Computed values

chalcopyrite zinc germanium phosphide, (110) facet, thickness t = 9.7 Å by SevenNet-0 (machine-learned potential) → surface energy 0.60 J/m2